Computed values

An O atom (bonded to 1 In, 1 Ga and 1 Zn; 3.23 Å from the defect) at interstitial H (charge -1; as H on metal; nearest metals In at 1.8 Å, In at 2.3 Å, In at 2.4 Å, Zn at 2.7 Å and In at 3.4 Å) in amorphous oxide with a metal composition of In:Ga:Zn = 5:1:3 was studied in DFT (r2SCAN) (remark: such values missed their lab check; a learned potential made the glass; usually not the lowest form at this charge; includes a lasting rearrangement of the glass), where its ¹⁷O C_Q equals 4.45 MHz and its η (EFG) equals 0.56.